First-principles data

We ran PBEsol on neutral Ga on the Al site (site 1 of 6) in Al$_6$GaN$_8$Y (Pm) (32-atom cell) and found that its calculated max. energy gap near E$_F$ is 2.689 eV and its calculated energy separation between the highest filled and lowest empty states is 2.689 eV.
When AlGaInP$_3$ (P3m1) is calculated with HSE06+D3(BJ), the calculated max. energy gap near E$_F$ is 1.980 eV and the calculated energy separation between the highest filled and lowest empty states is 1.980 eV.
We ran HSE06@PBE on a neutral Se vacancy (site 3 of 4) in MgZn4SSe4 (R3m) (30-atom cell) and found that its calculated max. energy gap near E$_F$ is 2.393 eV and its calculated energy separation between the highest filled and lowest empty states is 2.393 eV.
When substitutional Ge on the In site in Ga$_2$InN$_3$ (P3m1) (1 in 4) is calculated with PBEsol, the calculated max. energy gap near E$_F$ is 0.803 eV and the calculated energy separation between the highest filled and lowest empty states is 0.000 eV.
We ran HSE06 on a neutral vacant P site (site 1 of 3) in AlAsInP (Pm) (24-atom cell) and found that its calculated max. energy gap near E$_F$ is 0.382 eV and its calculated energy separation between the highest filled and lowest empty states is 0.000 eV.
When neutral Al on the In site in Al$_2$GaInN$_4$ (P-42m) (32-atom cell) is calculated with PBE0@PBE, the calculated max. energy gap near E$_F$ is 3.896 eV and the calculated energy separation between the highest filled and lowest empty states is 3.896 eV.
We ran LDA on substitutional F on the O site in nitratine (NNaO$_3$) (R-3c) (8.33% F) (remark: doubtful) and found that its calculated max. energy gap near E$_F$ is 1.054 eV.
We ran PBE+D3(BJ) on cubic BaCl$_2$ and found that its calculated max. energy gap near E$_F$ is 5.403 eV and its calculated energy separation between the highest filled and lowest empty states is 5.403 eV.
When substitutional Bi on the Si site (site 3 of 3) in 6H-CSi (P6$_3$mc) (1 in 24) is calculated with GFN1-xTB (tight binding), the calculated max. energy gap near E$_F$ is 2.232 eV and the calculated energy separation between the highest filled and lowest empty states is 0.000 eV. In the lab, undoped CSi (6H, P63mc) shows a band gap of 3.03 eV (300 K).
We ran HSE06 on substitutional In on the Al site in AlBN$_2$ (P-4m2) (1 in 8) and found that its calculated max. energy gap near E$_F$ is 4.402 eV and its calculated energy separation between the highest filled and lowest empty states is 4.402 eV.
We ran PBEsol on Mo2SeTe3 (P3m1) and found that its calculated max. energy gap near E$_F$ is 0.551 eV and its calculated energy separation between the highest filled and lowest empty states is 0.551 eV.
When substitutional Se on the Cl site in a sheet of ClCrO (25% Se) is calculated with PBE+U, the calculated max. energy gap near E$_F$ is 0.756 eV and the calculated energy separation between the highest filled and lowest empty states is 0.422 eV.
When AlGaN$_2$ (P3m1) is calculated with PBEsol+D3, the calculated max. energy gap near E$_F$ is 2.643 eV and the calculated energy separation between the highest filled and lowest empty states is 2.643 eV.
We ran r2SCAN on substitutional I on the S site (site 1 of 4) in HgMg$_4$S$_4$Se$_2$Zn (Cm) (1 in 8) and found that its calculated max. energy gap near E$_F$ is 1.464 eV and its calculated energy separation between the highest filled and lowest empty states is 0.000 eV.
We ran AM05 on substitutional N on the O site in KO$_3$Ta (Pm-3m) (16.7% N) and found that its calculated max. energy gap near E$_F$ is 0.830 eV and its calculated energy separation between the highest filled and lowest empty states is 0.000 eV. In the lab, undoped KO3Ta (Pm-3m) shows a band gap of 3.42 eV.
We ran PBE on Sn substituting for In in corundum-type In2O3 (R-3c) (1 in 12) and found that its calculated max. energy gap near E$_F$ is 0.785 eV and its calculated energy separation between the highest filled and lowest empty states is 0.000 eV. Experimentally, undoped In2O3 (corundum (α), R-3c) has an optical gap of 3.7 eV.